r²SCAN predicts that Tl2AgGaF6 (thallium silver gallium fluoride) in No. 148 has a ΔH_f of -2.23 eV per atom.